Computed values

LAK on r2SCAN geometries predicts that an O atom (neighbours Zn at 1.99 Å (which has 4 O), Zn at 2.01 Å (5 O), In at 2.08 Å (6 O), Zn at 2.10 Å (5 O); H at 2.04 Å; 2.04 Å from the defect) at interstitial H (charge 0; as H on metal; nearest metals Zn at 1.7 Å, Zn at 1.9 Å, Zn at 2.7 Å, In at 3.0 Å and Zn at 3.1 Å) in amorphous 3:1:2 indium-gallium-zinc oxide (remark: a learned potential made the glass; the structure isn't a minimum in HSE06; this form is never the stable one in HSE06) has an atomic s spin population ρ$_s$ in the PAW sphere of 0.009 electrons and a p-orbital spin population in the atom's PAW sphere of 0.112 electrons. HSE06 on r2SCAN geometries gives an O atom (neighbours Zn at 1.95 Å (which has 3 O), Zn at 1.96 Å (4 O), Zn at 2.10 Å (4 O), Zn at 2.17 Å (5 O); 2.36 Å from the defect) at an O vacancy (charge +1; the missing O was bonded to 1 Ga and 2 Zn; nearest metals Zn at 1.5 Å, Zn at 1.8 Å, Ga at 2.9 Å, Zn at 3.0 Å and Zn at 3.5 Å) in amorphous GaZnO_x (Ga/Zn = 1/5) (remark: a learned potential made the glass; it may ionize in a larger cell; this form is never the stable one in HSE06) an atomic s spin population ρ$_s$ in the PAW sphere of 0.008 electrons and a p-orbital spin population in the atom's PAW sphere of 0.052 electrons. r²SCAN gives an In atom (neighbours O at 2.04, 2.07, 2.15 and 2.16 Å; nearest metal Ga at 3.10 Å; 2.19 Å from the defect) at an O vacancy (charge +1; the missing O was bonded to 2 In and 1 Ga; nearest metals In at 2.0 Å, In at 2.2 Å, Ga at 2.8 Å, Zn at 3.8 Å and Zn at 4.0 Å) in underdense amorphous InGaZnO$_4$ of density 5.53 g/cm³ (remark: a learned potential made the glass; this form is never the stable one in HSE06) an atomic s spin population ρ$_s$ in the PAW sphere of 0.022 electrons, a p-orbital spin population in the atom's PAW sphere of 0.026 electrons and a d-orbital spin population in the atom's PAW sphere of 0.012 electrons. r²SCAN predicts that a Ga atom (neighbours O at 1.84, 1.85 and 1.89 Å; nearest metal Zn at 3.09 Å; 1.8 Å from the defect) with the most spin in its sphere at an O vacancy (charge +1; the missing O was bonded to 2 In, 1 Ga and 1 Zn; nearest metals Ga at 1.8 Å, Zn at 1.9 Å, In at 2.7 Å, In at 2.7 Å and Zn at 3.3 Å) in amorphous 2:1:2 indium-gallium-zinc oxide (remark: a learned potential made the glass; this form is never the stable one in HSE06) has an atomic s spin population ρ$_s$ in the PAW sphere of 0.049 electrons, a p-orbital spin population in the atom's PAW sphere of 0.065 electrons and a d-orbital spin population in the atom's PAW sphere of 0.012 electrons. LAK on r2SCAN geometries predicts that a Zn atom (neighbours O at 1.87, 2.01 and 2.17 Å; H at 1.63 Å; nearest metal Ga at 2.62 Å; 1.37 Å from the defect) at an O vacancy holding one H (charge 0; as H on metal; the missing O was bonded to 2 Ga and 2 Zn; nearest metals Zn at 1.4 Å, Ga at 1.9 Å, Ga at 2.3 Å, Zn at 2.6 Å and Zn at 3.0 Å) in amorphous 1:1:4 indium-gallium-zinc oxide (remark: a learned potential made the glass; this form is never the stable one in HSE06) has an atomic s spin population ρ$_s$ in the PAW sphere of -0.004 electrons, a p-orbital spin population in the atom's PAW sphere of -0.001 electrons and a d-orbital spin population in the atom's PAW sphere of 0.020 electrons. HSE06 on r2SCAN geometries predicts that an In atom (neighbours O at 2.07, 2.13, 2.23, 2.25, 2.26 and 2.27 Å; nearest metal Ga at 3.06 Å; 4.51 Å from the defect) at an O vacancy (charge +1; the missing O was bonded to 1 Ga and 3 Zn; nearest metals Ga at 1.8 Å, Zn at 1.9 Å, Zn at 2.1 Å, Zn at 2.6 Å and Ga at 3.1 Å) in amorphous 1:3:6 indium-gallium-zinc oxide (remark: a learned potential made the glass; this form is never the stable one in HSE06) has an atomic s spin population ρ$_s$ in the PAW sphere of 0.004 electrons, a p-orbital spin population in the atom's PAW sphere of 0.003 electrons and a d-orbital spin population in the atom's PAW sphere of 0.001 electrons. LAK on r2SCAN geometries predicts that an O atom (neighbours Ga at 1.81 Å (which has 5 O), Ga at 1.89 Å (3 O), Ga at 2.09 Å (5 O); 3.28 Å from the defect) at an O vacancy holding one H (charge 0; as H on metal; the missing O was bonded to 3 Ga; nearest metals Ga at 1.9 Å, Ga at 1.9 Å, Ga at 2.0 Å, Ga at 3.1 Å and Ga at 3.6 Å) in amorphous InGaO_x (In/Ga = 1/5) (remark: a learned potential made the glass; this form is never the stable one in HSE06) has an atomic s spin population ρ$_s$ in the PAW sphere of 0.003 electrons and a p-orbital spin population in the atom's PAW sphere of 0.048 electrons. HSE06 on r2SCAN geometries predicts that a Ga atom (neighbours O at 1.85, 1.85, 1.86 and 1.89 Å; nearest metal Ga at 3.02 Å; 4.64 Å from the defect) at an O vacancy holding one H (charge 0; as H on metal; the missing O was bonded to 3 Ga; nearest metals Ga at 1.8 Å, Ga at 2.0 Å, Ga at 2.1 Å, Ga at 3.2 Å and Ga at 3.4 Å) in amorphous Ga2O3 (remark: a learned potential made the glass; this form is never the stable one in HSE06) has an atomic s spin population ρ$_s$ in the PAW sphere of 0.002 electrons, a p-orbital spin population in the atom's PAW sphere of 0.003 electrons and a d-orbital spin population in the atom's PAW sphere of 0.001 electrons. LAK on r2SCAN geometries gives a Zn atom (neighbours O at 1.90, 1.92, 1.94 and 2.05 Å; nearest metal Zn at 3.01 Å; 5.85 Å from the defect) at interstitial H (charge 0; as H on metal; nearest metals Zn at 1.7 Å, In at 1.8 Å, Zn at 2.7 Å, Ga at 3.3 Å and In at 3.4 Å) in amorphous 1:1:2 indium-gallium-zinc oxide (remark: a learned potential made the glass; the structure isn't a minimum in HSE06; this form is never the stable one in HSE06) an atomic s spin population ρ$_s$ in the PAW sphere of -0.004 electrons, a p-orbital spin population in the atom's PAW sphere of 0.001 electrons and a d-orbital spin population in the atom's PAW sphere of 0.029 electrons. LAK on r2SCAN geometries predicts that an O atom (neighbours Ga at 1.88 Å (which has 3 O), Ga at 1.88 Å (4 O), Zn at 1.96 Å (4 O); 2.75 Å from the defect) at an O vacancy (charge +1; the missing O was bonded to 3 In and 1 Ga; nearest metals Ga at 1.8 Å, In at 2.4 Å, In at 2.5 Å, In at 2.6 Å and Zn at 3.0 Å) in amorphous 1:3:2 indium-gallium-zinc oxide (remark: a learned potential made the glass; this form is never the stable one in HSE06) has an atomic s spin population ρ$_s$ in the PAW sphere of 0.008 electrons and a p-orbital spin population in the atom's PAW sphere of 0.050 electrons. LAK on r2SCAN geometries predicts that an O atom (neighbours Ga at 1.91 Å (which has 5 O), Ga at 2.05 Å (4 O), In at 2.10 Å (5 O), In at 2.24 Å (6 O); 2.73 Å from the defect) at an O vacancy holding one H (charge 0; as H on metal; the missing O was bonded to 3 In and 1 Zn; nearest metals In at 1.9 Å, Ga at 1.9 Å, In at 2.5 Å, In at 3.0 Å and Zn at 3.0 Å) in amorphous 4:1:1 indium-gallium-zinc oxide (remark: a learned potential made the glass; the structure isn't a minimum in HSE06; it may ionize in a larger cell; this form is never the stable one in HSE06) has an atomic s spin population ρ$_s$ in the PAW sphere of 0.004 electrons and a p-orbital spin population in the atom's PAW sphere of 0.038 electrons. HSE06 on r2SCAN geometries gives an In atom (neighbours O at 2.02, 2.05, 2.09 and 2.14 Å; nearest metal In at 3.14 Å; 2.15 Å from the defect) at an O vacancy (charge +1; the missing O was bonded to 4 In; nearest metals In at 2.2 Å, In at 2.2 Å, In at 2.3 Å, In at 2.3 Å and Ga at 3.8 Å) in amorphous In-Ga-Zn oxide (In:Ga:Zn = 3:1:1) (remark: a learned potential made the glass; it may ionize in a larger cell; this form is never the stable one in HSE06) an atomic s spin population ρ$_s$ in the PAW sphere of 0.004 electrons, a p-orbital spin population in the atom's PAW sphere of 0.002 electrons and a d-orbital spin population in the atom's PAW sphere of 0.003 electrons. r²SCAN gives an O atom (neighbours Ga at 1.85 Å (which has 4 O), Ga at 1.87 Å (4 O), Zn at 1.94 Å (4 O); 5.59 Å from the defect) at an O vacancy holding one H (charge 0; as H on metal; the missing O was bonded to 2 Ga and 2 Zn; nearest metals Zn at 1.7 Å, Ga at 2.1 Å, Zn at 2.4 Å, Ga at 2.5 Å and Ga at 3.5 Å) in amorphous GaZnO_x (Ga/Zn = 2/1) (remark: a learned potential made the glass; this form is never the stable one in HSE06) an atomic s spin population ρ$_s$ in the PAW sphere of 0.011 electrons and a p-orbital spin population in the atom's PAW sphere of 0.053 electrons. LAK on r2SCAN geometries predicts that a Ga atom (neighbours O at 1.79, 1.85, 1.85 and 2.13 Å; nearest metal Ga at 2.82 Å; 2.05 Å from the defect) at an O vacancy (charge +1; the missing O was bonded to 2 Ga and 2 Zn; nearest metals Ga at 2.0 Å, Ga at 2.1 Å, Zn at 2.5 Å, Zn at 2.7 Å and Ga at 3.1 Å) in amorphous GaZnO_x (Ga/Zn = 5/1) (remark: a learned potential made the glass; this form is never the stable one in HSE06) has an atomic s spin population ρ$_s$ in the PAW sphere of 0.005 electrons, a p-orbital spin population in the atom's PAW sphere of 0.002 electrons and a d-orbital spin population in the atom's PAW sphere of 0.000 electrons. r²SCAN predicts that a Zn atom (neighbours O at 1.95, 1.96, 2.04 and 2.25 Å; nearest metal Zn at 2.64 Å; 1.75 Å from the defect) at an O vacancy (charge +1; the missing O was bonded to 2 In and 1 Zn; nearest metals Zn at 1.8 Å, In at 2.2 Å, In at 2.3 Å, Zn at 3.2 Å and Zn at 3.3 Å) in amorphous InZnO_x (In/Zn = 1/3) (remark: a learned potential made the glass; it may ionize in a larger cell; this form is never the stable one in HSE06) has an atomic s spin population ρ$_s$ in the PAW sphere of 0.003 electrons, a p-orbital spin population in the atom's PAW sphere of 0.007 electrons and a d-orbital spin population in the atom's PAW sphere of 0.013 electrons. HSE06 on r2SCAN geometries predicts that an In atom (neighbours O at 2.06, 2.12, 2.21, 2.23, 2.28 and 2.57 Å; nearest metal In at 3.18 Å; 4.34 Å from the defect) at an O vacancy (charge +1; the missing O was bonded to 4 In; nearest metals In at 2.0 Å, In at 2.3 Å, In at 2.4 Å, In at 2.6 Å and In at 3.7 Å) in amorphous 5:1:3 indium-gallium-zinc oxide (remark: a learned potential made the glass; it may ionize in a larger cell; this form is never the stable one in HSE06) has an atomic s spin population ρ$_s$ in the PAW sphere of 0.004 electrons, a p-orbital spin population in the atom's PAW sphere of 0.001 electrons and a d-orbital spin population in the atom's PAW sphere of 0.000 electrons. LAK on r2SCAN geometries gives a Zn atom (neighbours O at 1.92, 1.95, 1.96 and 2.03 Å; nearest metal Zn at 2.87 Å; 4.13 Å from the defect) at an O vacancy (charge +1; the missing O was bonded to 1 In and 2 Zn; nearest metals Zn at 1.5 Å, In at 2.0 Å, Zn at 2.6 Å, Zn at 3.3 Å and Zn at 3.4 Å) in amorphous 2:1:3 indium-gallium-zinc oxide (remark: a learned potential made the glass; it may ionize in a larger cell; this form is never the stable one in HSE06) an atomic s spin population ρ$_s$ in the PAW sphere of 0.006 electrons, a p-orbital spin population in the atom's PAW sphere of 0.006 electrons and a d-orbital spin population in the atom's PAW sphere of 0.004 electrons. HSE06 on r2SCAN geometries predicts that an O atom (neighbours Ga at 1.99 Å (which has 4 O), In at 2.10 Å (5 O), In at 2.19 Å (6 O), In at 2.23 Å (6 O); 2.78 Å from the defect) at an O vacancy (charge +1; the missing O was bonded to 2 Ga; nearest metals Ga at 1.9 Å, Ga at 2.4 Å, Zn at 2.7 Å, Ga at 2.9 Å and Zn at 3.0 Å) in amorphous In-Ga-Zn oxide (In:Ga:Zn = 1:4:1) (remark: a learned potential made the glass; this form is never the stable one in HSE06) has an atomic s spin population ρ$_s$ in the PAW sphere of 0.010 electrons and a p-orbital spin population in the atom's PAW sphere of 0.048 electrons. r²SCAN gives an In atom (neighbours O at 2.12, 2.15, 2.18, 2.20, 2.26 and 2.34 Å; nearest metal Ga at 3.05 Å; 4.8 Å from the defect) at an O vacancy (charge +1; the missing O was bonded to 1 In and 2 Ga; nearest metals Ga at 1.7 Å, Ga at 1.8 Å, In at 2.5 Å, In at 3.5 Å and In at 3.8 Å) in amorphous InGaO_x (In/Ga = 1/1) (remark: a learned potential made the glass; this form is never the stable one in HSE06) an atomic s spin population ρ$_s$ in the PAW sphere of 0.002 electrons, a p-orbital spin population in the atom's PAW sphere of 0.001 electrons and a d-orbital spin population in the atom's PAW sphere of 0.001 electrons. r²SCAN gives an In atom (neighbours O at 2.08, 2.09, 2.12, 2.16 and 2.17 Å; nearest metal In at 3.28 Å; 4.8 Å from the defect) at an O vacancy (charge +1; the missing O was bonded to 3 In; nearest metals In at 2.1 Å, In at 2.4 Å, In at 3.2 Å, In at 3.3 Å and Ga at 3.5 Å) in amorphous 3:2:1 indium-gallium-zinc oxide (remark: a learned potential made the glass; it may ionize in a larger cell; this form is never the stable one in HSE06) an atomic s spin population ρ$_s$ in the PAW sphere of 0.009 electrons, a p-orbital spin population in the atom's PAW sphere of 0.003 electrons and a d-orbital spin population in the atom's PAW sphere of 0.001 electrons. r²SCAN gives an O atom (neighbours In at 2.08 Å (which has 3 O), In at 2.16 Å (5 O), In at 2.18 Å (5 O), In at 2.60 Å (6 O); 2.26 Å from the defect) at an O vacancy (charge +1; the missing O was bonded to 3 In; nearest metals In at 1.7 Å, In at 2.1 Å, In at 2.7 Å, In at 3.0 Å and In at 3.5 Å) in amorphous 10:1:1 indium-gallium-zinc oxide (remark: a learned potential made the glass; the structure isn't a minimum in HSE06; this form is never the stable one in HSE06) an atomic s spin population ρ$_s$ in the PAW sphere of 0.004 electrons and a p-orbital spin population in the atom's PAW sphere of 0.080 electrons. LAK on r2SCAN geometries predicts that an In atom (neighbours O at 2.10, 2.10, 2.11, 2.16 and 2.28 Å; nearest metal Zn at 2.91 Å; 2.39 Å from the defect) at an O vacancy (charge +1; the missing O was bonded to 1 In, 2 Ga and 1 Zn; nearest metals Ga at 1.8 Å, In at 2.4 Å, Ga at 2.4 Å, Zn at 2.4 Å and Ga at 3.5 Å) in amorphous In-Ga-Zn oxide (In:Ga:Zn = 1:2:1) (remark: a learned potential made the glass; this form is never the stable one in HSE06) has an atomic s spin population ρ$_s$ in the PAW sphere of 0.002 electrons, a p-orbital spin population in the atom's PAW sphere of 0.002 electrons and a d-orbital spin population in the atom's PAW sphere of 0.004 electrons. r²SCAN gives an H atom (neighbours Zn at 1.80 Å (which has 4 O), Zn at 1.90 Å (4 O), In at 2.02 Å (5 O); nearest O at 2.21 and 2.33 Å) with the most spin in its sphere at interstitial H (charge 0; as H on metal; nearest metals Zn at 1.8 Å, Zn at 1.9 Å, In at 2.0 Å, Zn at 2.4 Å and Ga at 3.2 Å) in amorphous 2:1:1 indium-gallium-zinc oxide (remark: a learned potential made the glass; this form is never the stable one in HSE06) an atomic s spin population ρ$_s$ in the PAW sphere of 0.193 electrons. r²SCAN predicts that a Ga atom (neighbours O at 1.80, 1.84, 1.87 and 1.87 Å; nearest metal Zn at 2.93 Å; 4.58 Å from the defect) at an O vacancy (charge +1; the missing O was bonded to 2 Ga and 1 Zn; nearest metals Ga at 1.8 Å, Zn at 2.5 Å, Ga at 2.7 Å, Zn at 3.6 Å and Ga at 3.7 Å) in amorphous Ga-Zn oxide (Ga:Zn = 1:1) (remark: a learned potential made the glass; this form is never the stable one in HSE06) has an atomic s spin population ρ$_s$ in the PAW sphere of 0.004 electrons, a p-orbital spin population in the atom's PAW sphere of 0.004 electrons and a d-orbital spin population in the atom's PAW sphere of 0.001 electrons. r²SCAN predicts that an In atom (neighbours O at 2.10, 2.16, 2.17, 2.20, 2.25 and 2.39 Å; nearest metal In at 3.01 Å; 2.65 Å from the defect) at interstitial H (charge 0; as H on metal; nearest metals Zn at 1.7 Å, In at 2.2 Å, Zn at 2.3 Å, In at 2.6 Å and Zn at 2.9 Å) in amorphous InZnO_x (In/Zn = 1/1) (remark: a learned potential made the glass; the structure isn't a minimum in HSE06; this form is never the stable one in HSE06) has an atomic s spin population ρ$_s$ in the PAW sphere of -0.003 electrons, a p-orbital spin population in the atom's PAW sphere of -0.003 electrons and a d-orbital spin population in the atom's PAW sphere of 0.000 electrons. LAK on r2SCAN geometries predicts that a Zn atom (neighbours O at 1.89, 1.94 and 1.98 Å; nearest metal Zn at 2.72 Å; 1.92 Å from the defect) with the most spin in its sphere at an O vacancy (charge +1; the missing O was bonded to 4 Zn; nearest metals Zn at 1.9 Å, Zn at 1.9 Å, Zn at 2.0 Å, Zn at 2.4 Å and Zn at 3.4 Å) in amorphous InZnO_x (In/Zn = 1/2) (remark: a learned potential made the glass; it may ionize in a larger cell; this form is never the stable one in HSE06) has an atomic s spin population ρ$_s$ in the PAW sphere of 0.026 electrons, a p-orbital spin population in the atom's PAW sphere of 0.034 electrons and a d-orbital spin population in the atom's PAW sphere of 0.011 electrons. HSE06 on r2SCAN geometries predicts that an O atom (neighbours Zn at 1.99 Å (which has 4 O), In at 2.22 Å (6 O), In at 2.22 Å (3 O), In at 2.27 Å (5 O); 3.18 Å from the defect) at an O vacancy (charge +1; the missing O was bonded to 1 In and 3 Zn; nearest metals In at 2.0 Å, Zn at 2.4 Å, Zn at 2.5 Å, Zn at 2.7 Å and Zn at 3.7 Å) in amorphous 5:1:6 indium-gallium-zinc oxide (remark: a learned potential made the glass; this form is never the stable one in HSE06) has an atomic s spin population ρ$_s$ in the PAW sphere of 0.005 electrons and a p-orbital spin population in the atom's PAW sphere of 0.052 electrons.